{"compound": "MgZr6Bi2 (10-10) surface", "space_group": "P-62m, #189", "system": "6.7 Å film", "method": "r²SCAN", "work function φ [eV]": 3.5}
{"compound": "Ga4AlAsSb4 (010) surface", "space_group": "Cm, #8", "system": "8.5 Å film", "method": "HISS", "calculated minimum vertical band gap [eV]": 1.724}
{"compound": "Fe7Ni", "space_group": "P4/mmm, #123", "system": "substitutional Pt on the Fe site (Pt_Fe) (site 2 of 3), 1 in 28", "method": "PBEsol", "remark": "doubtful", "N(E) within ~0.4 eV of E_F [states/eV per atom]": 1.358, "spin polarisation near the Fermi level [%]": 11.73, "M_tot per cell [μB]": 29.76, "highest spin moment of any atom [μB]": 1.885}
{"compound": "CuBO2 (110) surface", "space_group": "I-42d, #122", "system": "6.1 Å film", "method": "LDA", "remark": "doubtful: it includes the strain energy of another functional's geometry", "surface energy per unit area [J m-2]": 0.9}
{"compound": "HfZr2S2Te4", "space_group": "Cm, #8", "method": "rev-vdW-DF2", "N(E) within ~0.4 eV of E_F [states/eV per atom]": 0.296}
{"compound": "FeCo5", "space_group": "P-62m", "system": "Cu substituting for Fe, 1 in 6", "method": "BEEF-vdW", "remark": "doubtful: it includes the strain energy of another functional's geometry", "substitutional energy [eV]": 0.2}
{"compound": "Ca2Ga3Al", "space_group": "Cm", "method": "HSE06", "calculated E_gap [eV]": 0.0}
{"compound": "Ta3W2Mo3 (010) surface", "space_group": "Immm, #71", "system": "11.2 Å film", "method": "r²SCAN", "work function φ [eV]": 4.7}
{"compound": "Ti2TaAlC2", "space_group": "P-3m1, #164", "method": "HSEsol", "N(E) within ~0.4 eV of E_F [states/eV per atom]": 0.264, "Hill shear modulus [GPa]": 158.8, "Young's modulus (Voigt–Reuss–Hill average) [GPa]": 377.8, "second-order elastic constant C11 [GPa]": 429.4, "second-order elastic constant C12 [GPa]": 89.25, "second-order elastic constant C13 [GPa]": 105.9}
{"compound": "VCr2Pt8 (001) surface", "space_group": "Immm, #71", "system": "5.8 Å film", "method": "r²SCAN+rVV10", "N(E) within ~0.2 eV of E_F [states/eV per atom]": 0.741, "spin polarisation near the Fermi level [%]": 48.47, "highest spin moment of any atom [μB]": 3.391}
{"compound": "Mg5CuO6", "space_group": "C2/m, #12", "method": "PBEsol+U", "highest spin moment of any atom [μB]": 0.737}
{"compound": "MgNbZn2 (110) surface", "space_group": "P4/mmm, #123", "system": "4.1 Å film", "method": "r²SCAN", "work function φ [eV]": 3.6}
{"compound": "Ga2Sn4BiAs", "space_group": "I-4, #82", "method": "PBEsol", "calculated E_gap [eV]": 0.0}
{"compound": "Mg5In", "space_group": "Cmmm", "system": "neutral In-on-Mg antisite (site 3 of 3), 36-atom cell", "method": "HSE06", "N(E) within ~0.4 eV of E_F [states/eV per atom]": 0.373}
{"compound": "ScInCrF6", "space_group": "C2, #5", "method": "PBEsol", "lowest zone-centre optic mode frequency (negative when imaginary) [1/cm]": 57.89}
{"compound": "Al3As2Sb", "space_group": "P1, #1", "system": "neutral vacant Al site (Va_Al) (site 3 of 6), 24-atom cell, from the pure elements", "method": "LDA", "remark": "doubtful: it includes the strain energy of another functional's geometry", "ΔE_f [eV]": 3.4}
{"compound": "B3N2As", "space_group": "P3m1", "method": "HSEsol", "N(E) within ~0.4 eV of E_F [states/eV per atom]": 0.059}
{"compound": "ZrCr6P4", "space_group": "P-6m2, #187", "method": "r²SCAN", "N(E) within ~0.4 eV of E_F [states/eV per atom]": 0.995}
{"compound": "Na2HgSnSe4 (100) surface", "space_group": "I-4, #82", "system": "16.8 Å film", "method": "TM", "ionisation energy [eV]": 5.7}
{"compound": "W4Mo (100) surface", "space_group": "I4/m, #87", "system": "3.5 Å film", "method": "HSE06", "N(E) within ~0.2 eV of E_F [states/eV per atom]": 0.616}
{"compound": "Sc2InS", "system": "slab cut parallel to the (11-20) plane, about 9 Å thick (on the ordered crystal's own axes), with O for the outermost S", "method": "HSE06", "work function φ [eV]": 2.9}
{"compound": "Pb2CdSn2S5 (11-20) surface", "space_group": "R-3m, #166", "system": "4.1 Å film", "method": "r²SCAN", "average nearest-neighbor distance ⟨d_NN⟩ [angstrom]": 2.615, "separation of the film's two opposite outermost atomic planes [angstrom]": 2.318, "minimum nearest-neighbour distance [angstrom]": 2.541}
{"compound": "TiNiAl2 (001) surface", "space_group": "Cmcm, #63", "system": "6.2 Å film", "method": "r²SCAN", "N(E) within ~0.2 eV of E_F [states/eV per atom]": 1.037}
{"compound": "Ti6MnP2", "space_group": "P31m, #157", "system": "substitutional W on the Ti site (W_Ti) (12-fold site), 1 in 18", "method": "r²SCAN", "N(E) within ~0.4 eV of E_F [states/eV per atom]": 0.903}
{"compound": "RuBiO4 (001) surface", "space_group": "P2_1/c, #14", "system": "3.7 Å film", "method": "r²SCAN", "surface energy per unit area [J m-2]": 0.6}
{"compound": "CuAuO2", "space_group": "P63/mmc", "system": "(10-10) surface, 12.9 Å film", "method": "r²SCAN", "N(E) within ~0.2 eV of E_F [states/eV per atom]": 0.382, "spin polarisation near the Fermi level [%]": -0.36, "highest spin moment of any atom [μB]": 0.907}
{"compound": "Pd4As (001) surface", "space_group": "P-42_1c, #114", "system": "5.7 Å film", "method": "HSEsol", "work function φ [eV]": 4.8}
{"compound": "PtSe2", "space_group": "R-3m, #166", "system": "2D form, 1 layer", "method": "HSE06+BSE", "electron–hole binding energy of the lowest direct excitonic state [eV]": 0.501, "optical gap (lowest bright exciton) [eV]": 1.724}
{"compound": "Hf2Mn3Ga (10-10) surface", "space_group": "P6_3/mmc, #194", "system": "8.5 Å film", "method": "PBEsol", "surface energy per unit area [J m-2]": 2.8}
{"compound": "Fe7Al", "space_group": "I4/mmm, #139", "system": "substitutional Si on the Al site (Si_Al), 1 in 4", "method": "N12", "N(E) within ~0.4 eV of E_F [states/eV per atom]": 1.029, "spin polarisation near the Fermi level [%]": 10.33, "M_tot per cell [μB]": 55.14, "highest spin moment of any atom [μB]": 2.215}
{"compound": "W2Mo2Si6GeC9", "space_group": "Cm, #8", "system": "far pair", "method": "rVV10", "N(E) within ~0.4 eV of E_F [states/eV per atom]": 0.391}
{"compound": "AuCoS2", "space_group": "P6_3/mmc, #194", "system": "substitutional Ir on the Co site (Ir_Co), 1 in 8", "method": "HSE06", "calculated width of the largest electronic gap close to E_F [eV]": 1.326, "calculated HOMO-LUMO energy gap ΔE_HL [eV]": 1.326}